Calculated properties

An O atom (neighbours Ga at 1.84 Å (which has 5 O), Zn at 1.92 Å (4 O), In at 2.10 Å (5 O)) in amorphous InGaZnO₄ generated with a cooling rate of 270 K/ps (defect-free, quenched sample 3, 1 eV broadening, energy scale calibrated to ZnO's measured peak) was studied in r2SCAN with half a core hole (remark: such values missed their lab check; a learned potential made the glass), where its X-ray absorption onset E_onset at the O K edge (0.25 Mb criterion) equals 531.17 eV, its O K-edge XAS centroid (528–548 eV) equals 538.86 eV, its O K-edge XAS peak position (1st of 3 peaks) equals 535.8 eV, its energy position of oxygen K-edge XANES peak 2 of 3 equals 540.6 eV and its E_peak (O K-edge absorption, peak 3 of 3) equals 545.0 eV.
An O atom (neighbours In at 2.13 Å (which has 6 O), In at 2.15 Å (6 O), In at 2.18 Å (5 O)) in amorphous 3:1:2 indium-gallium-zinc oxide (defect-free, quenched sample 2, 1 eV broadening, energy scale calibrated to ZnO's measured peak) was studied in r2SCAN with half a core hole (remark: such values missed their lab check; a learned potential made the glass), where its X-ray absorption onset E_onset at the O K edge (0.25 Mb criterion) equals 530.53 eV, its O K-edge XAS centroid (528–548 eV) equals 537.87 eV, its O K-edge XAS peak position (1st of 3 peaks) equals 533.0 eV, its energy position of oxygen K-edge XANES peak 2 of 3 equals 536.0 eV and its E_peak (O K-edge absorption, peak 3 of 3) equals 538.9 eV.